crystal; system; theory; remark; optical effective mass of the holes [m_e]; unscreened plasma energy [eV]
N_S-doped HfS2 (P-3m1) at 5.56% site fraction, 1.7×10²¹ N/cm³; layered bulk, neutral dopants in a periodic supercell, undoped r2SCAN+rVV10 lattice parameters, without SOC; TASK on r2SCAN+rVV10 geometries; the same calculation in HSE06 missed its lab check; 1.11; 1.43